First-principles data

Calculations on the neutral Ge vacancy (5-fold site) in calcium palladium copper germanide (Ca<sub>2</sub>PdCu<sub>4</sub>Ge<sub>3</sub>) (space group P-4m2) (relative to the pure elements, supercell of 30 atoms) with vdW-DF2 (remark: doubtful: it includes the strain energy of another functional's geometry) yield a formation energy of -0.20 eV. With GGA-PBEsol, we obtain for a neutral C-on-Br antisite in Ba<sub>2</sub>CN<sub>2</sub>BrI (space group Cm) (relative to the pure elements, supercell of 28 atoms) (remark: doubtful: it relaxed to a cell whose proportions differ from the given one's by over 8%) a formation energy of 8.33 eV. With MS0, we obtain for the neutral Sn vacancy (10-fold site) in barium tin antimonide (BaSn<sub>4</sub>Sb<sub>2</sub>) (space group R-3m) (relative to the pure elements, supercell of 28 atoms) (remark: doubtful: it includes the strain energy of another functional's geometry) a formation energy of -0.03 eV. With HSE06, we obtain for a neutral Sc-on-Pt antisite in Ca-Sc-Pt-Ga compound CaScPt<sub>2</sub>Ga<sub>2</sub> (space group P-3m1) (relative to the pure elements, supercell of 36 atoms) (remark: doubtful: it includes the strain energy of another functional's geometry) a formation energy of 2.82 eV. With GGA-PBEsol, we obtain for the neutral O vacancy (3-fold site) in platinum silver bismuth oxide (PtAgBi<sub>2</sub>O<sub>6</sub>) (space group R3) (relative to the pure elements, supercell of 30 atoms) a formation energy of 1.79 eV. Calculations on a neutral Sc vacancy in ScIr2NiB (space group P4/mmm) (30-atom cell, from the pure elements) with GGA-PBEsol yield a formation energy of 5.55 eV. Calculations on a neutral Mo vacancy in TaMoS3Se (space group P-3m1) (36-atom cell, from the pure elements) with BEEF-vdW (remark: doubtful: it includes the strain energy of another functional's geometry) yield a formation energy of 5.54 eV. Calculations on the neutral Ge vacancy (site 2 of 3) in iridium germanide (IrGe<sub>2</sub>) (space group C2/m) (supercell of 36 atoms, under germanium-rich conditions) with AM05 (remark: doubtful: it includes the strain energy of another functional's geometry) yield a formation energy of 2.14 eV. With GGA-PBEsol, we obtain for a neutral Sb-on-In antisite (site 4 of 5) in ordered InP<sub>0.8</sub>Sb<sub>0.2</sub> (space group Cm) (relative to the pure elements, supercell of 30 atoms) a formation energy of 1.80 eV. With PET-OMAD-S (machine-learned potential), we obtain for a neutral Hf vacancy in HfRuRhIn (space group F-43m) (32-atom cell, from the pure elements) a formation energy of 4.30 eV. With BEEF-vdW, we obtain for a neutral C interstitial in YZr2Ga9 (space group P4/mmm) (24-atom cell, from the pure elements) (remark: doubtful: it includes the strain energy of another functional's geometry) a formation energy of 2.07 eV. Calculations on the neutral C interstitial in In-Bi compound In<sub>4</sub>Bi<sub>3</sub> (space group R-3) (supercell of 28 atoms, under indium-rich conditions) with PET-MAD-S 1.6 (machine-learned potential) yield a formation energy of 2.64 eV. With HSE06, we obtain for a neutral Mo vacancy (14-fold site) in Mo4Cr3 (space group P6/mmm) (28-atom cell, Cr-rich) (remark: doubtful: it includes the strain energy of another functional's geometry) a formation energy of 3.77 eV. Calculations on a neutral Ca vacancy (8-fold site) in Ca3Cu2O4Br2 (space group I4/mmm) (33-atom cell, from the pure elements) with HSE06+D3(BJ) (remark: doubtful: it includes the strain energy of another functional's geometry) yield a formation energy of 7.71 eV. With HSE06, we obtain for the neutral Ba vacancy (3-fold site) in Ba<sub>2</sub>GeNAs (space group P2<sub>1</sub>/m) (relative to the pure elements, supercell of 40 atoms) (remark: doubtful: it includes the strain energy of another functional's geometry) a formation energy of 3.91 eV. Calculations on the neutral Ag vacancy (site 5 of 7) in Ag-Ga-Sn compound Ag<sub>14</sub>GaSn (space group Amm2) (relative to the pure elements, supercell of 32 atoms) with GGA-PBEsol yield a formation energy of 1.10 eV.